| compound | space group | case | method | remark | result |
|---|---|---|---|---|---|
| MgCd$_3$S$_3$Se | Fmmm | - | r2SCAN | - | hole conductivity effective mass (directional harmonic mean) 0.635 mₑ; relative energy vs. Pmmm ordering -5.184 meV per atom |
| Ba$_2$MgB$_2$O$_6$ | R-3m | - | SOGGA | - | theoretical minimum vertical band gap 4.834 eV |
| W$_5$Mo | C2/m | +2.4% equibiaxial strain in (100) | r2SCAN | - | theoretical energy band gap 0.00 eV |
| Sb$_2$B$_2$N$_3$P | R3m | - | rev-vdW-DF2 | - | formation energy from the elements 0.04 eV per atom |
| Bi$_2$OS$_2$ | P4/nmm | - | HSE06+D3(BJ) | - | formation energy from the elements -0.78 eV per atom |
| BaSi$_4$O$_9$ | C2 | in the unit cell of PbSi$_4$O$_9$ | r²SCAN+rVV10 | - | theoretical minimum vertical band gap 5.362 eV |
| Pu$_3$Al | P4mm | +2.4% equibiaxial strain in (001) | PBEsol | - | density of states N(E) averaged over approximately E$_F$ ± 0.4 eV 2.573 states/eV per atom; largest local magnetic moment (spin contribution) 3.665 μ_B; ΔE vs. the undeformed cell 6.778 meV per atom; mean in-plane stress (negative in compression) 2.011 GPa |
| HfAuMn | I4mm | - | HSE06 | not the ground state | cell volume per atom 18.3 A^3/atom |
| Mg$_3$La$_3$CoPd$_2$ | P-62m | - | PET-OMat-S (machine-learned potential) | - | cell volume per atom 23.5 A^3/atom |
| CdCoF$_5$ | Immm | spins antiparallel between neighbouring (110) planes | LDA | - | total magnetic moment per atom 0.00 μ_B/atom |
| W$_6$PtRh | P4/mmm | - | PET-OMat-S (machine-learned potential) | - | cell volume per atom 15.8 A^3/atom |
| CsBrCl$_2$ | P6$_3$/mmc | - | HSE06 | - | average electron effective mass 1.30 mₑ |
| Yb$_4$SiSe$_3$ | Pmmm | - | HSE06 | - | density of states N(E) averaged over approximately E$_F$ ± 0.4 eV 0.932 states/eV per atom |
| SnGe$_2$Si$_3$N$_8$ | Cc | - | HSE06 | doubtful | hole conductivity effective mass (directional harmonic mean) 1.326 mₑ |
| NaAgMnH$_6$ | F-43m | - | PBEsol | doubtful | average electron effective mass 1.06 mₑ |
| Ni3Ag | I4/mmm | - | r2SCAN | - | total magnetic moment per atom 0.45 μ_B/atom |
| CaAuGa$_3$ | I4mm | - | LDA | doubtful: it includes the strain energy of another functional's geometry | formation energy from the elements -0.55 eV per atom |
| HgZn$_4$S$_2$Se$_3$ | R3m | -2.4% equibiaxial strain in (10-10) | HSE06 | - | theoretical energy band gap 1.87 eV |
| ordered CdS$_{0.8}$Se$_{0.2}$ | I4/m | - | mBJ | - | optical absorption threshold at 10 per micron 3.403 eV; R at 589 nm 21.55 %; refractive index n (λ = 589 nm) 2.733; Im(ñ) at 589 nm 0.002; refractive index n (λ = 193 nm) 1.769; Im(ñ) at 193 nm 1.740 |
| Co$_4$Ga$_3$Ge | R3 | - | PBEsol | - | unit cell dimension a 6.502 angstrom; c-axis length 7.840 angstrom; theoretical density 8.983 g cm⁻³; average distance from each atom to its closest neighbor 2.360 angstrom |
| Ta$_2$Re | I4/mmm | in the unit cell of Ta$_2$Cr | r2SCAN | - | average distance from each atom to its closest neighbor 2.706 angstrom; average of the 8 shortest interatomic distances from the Re site 2.706 angstrom |
| Sc$_6$FeAl$_2$ | P-62m | - | r2SCAN | - | theoretical density 3.346 g cm⁻³; average distance from each atom to its closest neighbor 2.819 angstrom; unit cell dimension a 7.880 angstrom; c-axis length 3.503 angstrom; average distance from the Sc site to its first coordination shell 3.124 angstrom |
| PtNi$_6$Au | P4/mmm | - | MS1 | - | density of states N(E) averaged over approximately E$_F$ ± 0.2 eV 1.087 states/eV per atom; spin polarization ratio near the Fermi energy -69.12 %; largest local magnetic moment (spin contribution) 0.878 μ_B |
| Pb$_5$S$_3$SeTe | R3m | - | SevenNet-l3i5 (machine-learned potential) | - | stiffness matrix element C44 34.46 GPa; ν$_H$ 0.293; longitudinal wave speed c$_L$ in a polycrystal 3.200 km s⁻¹; S-wave velocity of the polycrystalline material 1.732 km s⁻¹; θ$_D$ from elastic constants 186.8 K |